With PBEsol, we obtain for Cl migration by the interstitial mechanism in zinc-blende InP (F-43m) (path: the lowest for long-range travel, charge -1) (remark: the same calculation in r2SCAN missed its lab check) a migration volume (positive if pressure raises the barrier) of 3.0 Å³, a slope of the migration barrier with tensile biaxial strain in the (001) plane (minimum over orientations) of -27 meV/%, a slope of the migration barrier with tensile biaxial strain in the (001) plane (maximum over orientations) of -3 meV/%, a slope of the migration barrier with tensile strain under uniaxial stress along [110] (minimum over orientations) of -35 meV/% and a slope of the migration barrier with tensile strain under uniaxial stress along [110] (maximum over orientations) of 26 meV/%.